Simulation summary

the sublimation 1/2 Al2(C5H8N3)2(Me)4(s) → AlC7H14N3(g) (C5H8N3 has SMILES C1CN2CC[N-]C2=N1) (molecular solid with P1̄ symmetry, 2-formula-unit primitive cell, idealized ordered version of a disordered crystal) was studied in r2SCAN-D4//rev-vdW-DF2 (remark: the same calculation in rev-vdW-DF2 missed its lab check on differences between like compounds), where its sublimation energy at 0 K without ZPE equals 206.7 kJ mol⁻¹ and its enthalpy of sublimation at 298 K, estimated as the static sublimation energy minus 2RT equals 201.8 kJ mol⁻¹.
TlSr (Pm3̄m) (at the r2SCAN equilibrium geometry) was studied in r²SCAN, where its mean Fermi velocity vF equals 9.29 ×10⁵ m/s.